First-principles data

crystal & space group & theory & heat of formation [eV atom⁻¹] \\
\hline
Cs2RbHgF5 & Pmm2 & DFT (r2SCAN) & -2.48 \\
Li2MnO2 (lithium manganese oxide) & C2 & r2SCAN+rVV10 & -1.97 \\